compound & case & functional & computed energy band gap [eV] & observed \\
\hline
hexagonal boron nitride & +1.5% uniaxial strain parallel to [1-100] & GW (G0W0@LDA) & 4.8 & unstrained BN (hexagonal, P63/mmc): band gap 6.4 eV (approximate) \\
tin disulfide & 2D slab, +4% equibiaxial in-plane strain & HSEsol & 2.4 & - \\